Simulation summary

Compound  Space group  Case  Method  Remark  Surface formation energy [J/m²]
AuCuSn2  Imm2  (010) facet, 15.7 Å thick  r²SCAN  doubtful: it includes the strain energy of another functional's geometry  1.1
layered LiCoO2  R-3m  (11-20) surface, 5.6 Å film  RPBE  -  1.9
Ga3Al2Sb5  R3m  (11-20) surface, 8.7 Å film  GGA-PBE  doubtful: it includes the strain energy of another functional's geometry  0.5
SrPtZnGa  R3m  (11-20) facet, 8.7 Å thick  r2SCAN+SOC  doubtful: it includes the strain energy of another functional's geometry  1.0
InGa2SbAs2  P3m1  (11-20) facet, 8.6 Å thick  LDA  doubtful: it includes the strain energy of another functional's geometry  0.6
HgS  P6_3mc  (10-10) facet, 11.0 Å thick  LDA  -  0.4
MgInAlO4  R3m  (11-20) surface, 5.0 Å film  PBE+D3(BJ)  doubtful: it includes the strain energy of another functional's geometry  1.6
PtCo2Si6  Immm  (001) facet, 17.3 Å thick  PET-OMat-S (machine-learned potential)  -  1.6